formula & case & theory & remark & result \\
\hline
bare Cu(111) surface & reaction [C2H4S]H* + RuO4 → [C2H4S]ORuO2(OH)* at a full inhibitor layer of ethanethiol (bound by EtSH → C2H5S* + ½ H2; 6.1 per nm²), 1.48 nm² cell, gas at 10 Pa & transition-state theory on rev-vdW-DF2//r2SCAN+rVV10 & not checked against measurements; a product has no bond to the surface, and might desorb; each molecule is taken to wait as the bound ion; other bonds change too; with estimated vibrations & log10(k_rev/s⁻¹) at 250 °C -2.0 \\
surface reaction H₂O(ads) + I(ads) → HI(ads) + OH(ads) on Si-terminated hexagonal MoSi₂(10-11) & - & optB88-vdW//rev-vdW-DF2 & the same calculation in rev-vdW-DF2 missed its lab check; the surface itself rearranges & ΔE‡ from the separately adsorbed reactants 0.68 eV \\